[HSE06] Sr2CuFeO3S (P4/nmm): valence-band effective DOS at 300 K = 1.5e+20 cm⁻³
[r²SCAN] BaCuO2(O2) (P-1): second-order elastic constant C24 = -3.7 GPa, second-order elastic constant C25 = 0.4 GPa, second-order elastic constant C26 = 13.2 GPa, second-order elastic constant C34 = -13.1 GPa, second-order elastic constant C35 = 4.2 GPa, second-order elastic constant C36 = -14.3 GPa
[r²SCAN] LaIrCuIn₅ (No. 44): ρλ figure of merit along the worst transport axis = 25.8 ×10⁻¹⁶ Ω m²
[r2SCAN+rVV10] LiTl₂GaI₄ (No. 10): average Bader volume of Li = 4.6 Å³, average Bader volume of Tl = 33.2 Å³, average Bader volume of Ga = 23.6 Å³, average Bader volume of I = 48.5 Å³
[r2SCAN+U] BaMo₂O₂(P₂O₇)₂ (No. 14): second-order elastic constant C11 = 223 GPa, second-order elastic constant C12 = 36.9 GPa, second-order elastic constant C13 = 45.5 GPa, second-order elastic constant C22 = 165 GPa, second-order elastic constant C23 = 35.4 GPa, second-order elastic constant C33 = 71.6 GPa
[r2SCAN+rVV10] Rb₂NaRhBr₆ (No. 164): ab-plane effective electron mass = 0.78 m0, electron effective mass m_e* along the c direction = 12 m0
[r²SCAN] Zr₃NiRh₂Zn₃ (No. 189): optical reflectivity R at 450 nm = 57 %, optical reflectivity R at 550 nm = 60 %, optical reflectivity R at 633 nm = 55 %, optical reflectivity R at 650 nm = 54 %
[r²SCAN] Ca₂Au₁₅Sb₂ (No. 166): interband ε_2 at 0.5 eV = 110, interband ε_2 at 0.75 eV = 60, interband ε_2 at 1 eV = 45, interband ε_2 at 1.25 eV = 32, interband ε_2 at 1.5 eV = 23, interband ε_2 at 2 eV = 14
[r²SCAN] MgMnIn₄S₈ (No. 160): effective hole mass parallel to the ab plane = 1.2 m0, hole effective mass along the c axis = 0.95 m0
[r2SCAN+rVV10] CsKAuP (No. 11): closest Au–P contact distance = 2.40 Å, closest K–P contact distance = 3.37 Å, closest Cs–K contact distance = 3.52 Å
[r2SCAN+U] RbW₃Cl₉ (No. 147): second-order elastic constant C11 = 18.7 GPa, second-order elastic constant C12 = 2.3 GPa, second-order elastic constant C13 = 2.6 GPa, second-order elastic constant C33 = 25.3 GPa, second-order elastic constant C44 = 6.5 GPa, second-order elastic constant C14 = 0.3 GPa
[r²SCAN] Pd2AgAl3 (P4/mmm): average volume per atom = 14.8 Å^3/atom